Calculated properties

Within GGA-PBE, N-site C (C_N) (next to 6 Sc) in LuSc2N3 in #164 (C doping level: 16.7%) is found to have a density of electronic states g(E) within roughly 0.4 eV on either side of the Fermi level of 0.179 states/eV per atom.
An ultrathin sheet of In2Te3 was studied in GGA-PBE (remark: doubtful), where its density of electronic states g(E) within roughly 0.4 eV on either side of the Fermi level equals 0.387 states/eV per atom.